compound & symmetry & system & functional & result \\
\hline
NbVC & P3m1 & sulfur dopant on a carbon site (next to 6 V), substitution level 1/12 & HSE06 & electronic density of states near the Fermi level (within about 0.4 eV) 0.354 states/eV per atom \\
IrCo3Si2 & Pmc21 & neutral Si-on-Ir antisite, 24-atom cell & HSE06 & electronic density of states near the Fermi level (within about 0.4 eV) 0.216 states/eV per atom; degree of spin polarisation around EF 11.82 %; total magnetic moment per cell 12.25 μB; max. atomic spin moment ms 1.693 μB \\